Calculated properties

According to r2SCAN+D4, C15 MgCu$_{2}$ has a longitudinal acoustic velocity (v$_{L}$) of 5.21 km/s, a shear wave velocity of 2.65 km/s and a Debye temperature of 367 K. In experiments on it, the Debye temperature is 336 K (C15, from elastic constants).
At the vdW-DF3-opt2 level, LaAuSb2 [P4/nmm] shows a longitudinal acoustic velocity (v$_{L}$) of 3.44 km/s, a shear wave velocity of 1.78 km/s and a Debye temperature of 199 K.